When the B$_\text{Al}$-B$_\text{Al}$ associate in wurtzite aluminum nitride (space group P6$_3$mc, No. 186) (charge +1, spin 1/2, about C1 symmetry, nucleus: N with 1 B at 1.66 Å and 3 Al at 1.93 to 1.95 Å, 2.49 Å from the atom with the most spin) is calculated with HSE06, the nitrogen-14 hyperfine interaction tensor eigenvalue closest to zero is 11.1 MHz, the intermediate-magnitude principal value of the ¹⁴N hyperfine tensor is 11.2 MHz, the largest-magnitude principal value of the ¹⁴N hyperfine tensor is 24.9 MHz and the core spin-polarisation contribution to the ¹⁴N Fermi contact term is -4.29 MHz.

We ran HSE06 on the Mn$_\text{Ga}$-V$_\text{N}$ associate in wurtzite gallium nitride (space group P6$_3$mc, No. 186) (charge +3, spin 2, about Cs symmetry, nucleus: N with 1 Mn at 1.88 Å and 3 Ga at 1.93 to 1.99 Å, 1.88 Å from the atom with the most spin, mean of 2 alike) and found that its nitrogen-14 hyperfine interaction tensor eigenvalue closest to zero is 0.85 MHz, its intermediate-magnitude principal value of the ¹⁴N hyperfine tensor is 2.06 MHz, its largest-magnitude principal value of the ¹⁴N hyperfine tensor is -2.39 MHz and its core spin-polarisation contribution to the ¹⁴N Fermi contact term is 0.24 MHz.

We ran HSE06 on Be on B's site next to Si on B's site in h-BN (space group P63/mmc) (at the measured lattice, charge -1, spin 1/2, about C1 symmetry, nucleus: N with 3 B at 1.44 to 1.45 Å, 3.17 Å from the atom with the most spin) (remark: this charge is never the stable one) and found that its nitrogen-14 hyperfine interaction tensor eigenvalue closest to zero is 10.5 MHz, its intermediate-magnitude principal value of the ¹⁴N hyperfine tensor is 10.5 MHz, its largest-magnitude principal value of the ¹⁴N hyperfine tensor is 18.2 MHz and its core spin-polarisation contribution to the ¹⁴N Fermi contact term is -2.18 MHz.